First-principles data

According to DFT-r2SCAN, NbCuSi (Pnma) has a net magnetic moment μ of 0.00 μB per atom.

According to r²SCAN+rVV10, PdO2 (Pnnm) has a modulus of elasticity in shear of 60 GPa and a tensile modulus of 155 GPa.

According to DFT-r2SCAN, the MnFeCo2 (001) surface (P4/mmm) has a surface energy of 2.65 J/m^2.

According to r²SCAN+U, NiIn3V4O16 (C2/m) (remark: the magnetic order is undecided) has a maximum magnetic moment on an individual atom of 1.02 μB, a saturation magnetisation μ_0M_s of 0.04 T and an energetic preference for ferromagnetism over the lowest-lying alternative ordering of 0.0 meV per magnetic atom.